| Formula | System | Functional | min. d(Ga–O), adsorbate Ga to surface O [angstrom] | Largest Ga-C bond length change, adsorbed minus free molecule [angstrom] |
|---|---|---|---|---|
| GaEt3 adsorbed on bare MgO(100) | coverage 0.71 × 10¹⁴ cm⁻², molecular state | r2SCAN+rVV10 | 2.06 | 0.055 |